Computed values

We ran BLYP on the Nb-Re-Zn compound Nb2ReZn (P4/mmm, No. 123) and found that its frequency of the lowest Γ-point optical mode (negative values denote imaginary frequencies) is 111.2 1/cm.

When TiZrAg (I4mm) is calculated with optB88-vdW, the average DOS within approximately ±0.2 eV of the Fermi level is 0.845 states/eV per atom and the average Fermi velocity is 3.016 10⁵ m/s.

When the Sc-Y-Pt-Ga compound ScYPtGa (Amm2, No. 38) is calculated with WC, the cell volume per atom is 20.5 Å³ per atom.

When Co4AlIn2Ge (Pmmm) (+3% biaxial strain in the (001) plane) is calculated with PBEsol, the cell volume per atom is 13.6 Å³ per atom.

We ran r²SCAN on Heusler ZrAu2In and found that its electrical resistivity at 300 K is 25.2 μΩ-cm.

When the yttrium niobium nitride YNbN2 (P6_3/mmc, No. 194) (under biaxial strain of +4.5% in the (0001) plane, other dimensions fixed) is calculated with PBEsol, the frequency of the lowest Γ-point optical mode (negative values denote imaginary frequencies) is 100.5 1/cm.

When chalcopyrite CuBS2 (+1% strain along [110], no Poisson relaxation) is calculated with PBEsol, the low-frequency dielectric constant is 9.8.

We ran HSE03 on the Nb-V-Au compound NbVAu2 (P4/mmm, No. 123) (-1.5% (110) biaxial strain) and found that its cell volume per atom is 16.1 Å³ per atom.